DFT results

a-SiCN:H with 39 at.% H (modeled as Si36N22C28H54), one triplet O2 molecule, closest guest–host pair O···H at 2.20 Å, in one cell's bottleneck centred 2.04 Å from the nearest atom of the glass without the guest | rev-vdW-DF2 on r2SCAN+rVV10 geometries (remark: not checked against measurements; the glass is a bond-switching model; the search can miss sites where the gas takes an electron or reacts) | permeation activation energy E_P (maximum along the most favorable pathway through the glass, measured from the free gas) 0.30 eV | diffusion barrier (highest point on the lowest-barrier path through the glass, relative to the lowest-energy site) 0.48 eV
Si4O5N2 in non-crystalline form, one CO molecule, at one supercell's bottleneck, ringed by 7 Si, 3 N and 4 O atoms and centred 2.12 Å from the nearest atom of the empty host, with a closest C–O contact of 2.42 Å | r2SCAN+rVV10 (remark: not checked against measurements; a learned potential made the glass; for the intact gas, which may also react with the glass) | permeation activation energy E_P (maximum along the most favorable pathway through the glass, measured from the free gas) 2.00 eV | diffusion barrier (highest point on the lowest-barrier path through the glass, relative to the lowest-energy site) 2.15 eV | zero-point vibrational energy correction to the permeation barrier height 0.07 eV
densified a-SiO2, one Ne atom, in the ring of 8 Si and 8 O forming one cell's limiting constriction, whose centre lies 2 Å from the nearest atom of the undistorted network, shortest contact 2.31 Å for Ne···O | rev-vdW-DF2 on r2SCAN+rVV10 geometries (remark: not checked against measurements; the glass is a bond-switching model) | permeation activation energy E_P (maximum along the most favorable pathway through the glass, measured from the free gas) 0.65 eV | diffusion barrier (highest point on the lowest-barrier path through the glass, relative to the lowest-energy site) 0.77 eV
amorphous SiOC (9 at.% C, no H, modeled as Si42C10O64), one H2O molecule, at one supercell's bottleneck, ringed by 14 Si, 2 C and 12 O atoms and centred 2.95 Å from the nearest atom of the empty host, with a closest H–O contact of 2.17 Å | rev-vdW-DF2 on r2SCAN+rVV10 geometries (remark: not checked against measurements; the glass is a bond-switching model; for the intact gas, which may also react with the glass) | permeation activation energy E_P (maximum along the most favorable pathway through the glass, measured from the free gas) -0.24 eV | diffusion barrier (highest point on the lowest-barrier path through the glass, relative to the lowest-energy site) 0.33 eV
organosilicate glass (SiCOH) with two methyl groups to three Si (modelled as Si27C18O45H54), one H2 molecule, at one cell's bottleneck, centred 1.58 Å from the nearest atom of the undisturbed glass, closest contact H to H 2.11 Å | r2SCAN on r2SCAN+rVV10 geometries (remark: not checked against measurements; the glass is a bond-switching model) | permeation activation energy E_P (maximum along the most favorable pathway through the glass, measured from the free gas) 0.14 eV | diffusion barrier (highest point on the lowest-barrier path through the glass, relative to the lowest-energy site) 0.16 eV
PSG with a 1:8 P:Si atomic ratio (modeled as Si32P4O74), one NO molecule | PBE0-D3(BJ) on r2SCAN+rVV10 geometries (remark: not checked against measurements; the glass is a bond-switching model; the search can miss sites where the gas takes an electron or reacts) | gas permeation barrier, taken as the maximum insertion energy along the easiest path through the glass with respect to the free gas (median of 5 supercells) 0.69 eV | median diffusion barrier over 5 cells (highest point on the lowest-barrier path through the glass, relative to the lowest-energy site) 0.96 eV
amorphous SiO2 containing one OH for every six silicon atoms (simulated as Si36O75H6), one Ne atom, in the ring of 12 Si and 12 O forming one cell's limiting constriction, whose centre lies 2.45 Å from the nearest atom of the undistorted network, shortest contact 2.58 Å for Ne···O | rev-vdW-DF2 on r2SCAN+rVV10 geometries (remark: not checked against measurements; the glass is a bond-switching model) | permeation activation energy E_P (maximum along the most favorable pathway through the glass, measured from the free gas) 0.15 eV | diffusion barrier (highest point on the lowest-barrier path through the glass, relative to the lowest-energy site) 0.27 eV
amorphous SiN:H containing 20 at.% hydrogen (modeled as Si44N62H26), one H2 molecule, in the ring of 8 Si and 8 N forming one cell's limiting constriction, whose centre lies 1.86 Å from the nearest atom of the undistorted network, shortest contact 1.91 Å for H···N | rev-vdW-DF2 on r2SCAN+rVV10 geometries (remark: not checked against measurements; the glass is a bond-switching model) | permeation activation energy E_P (maximum along the most favorable pathway through the glass, measured from the free gas) 0.94 eV | diffusion barrier (highest point on the lowest-barrier path through the glass, relative to the lowest-energy site) 0.90 eV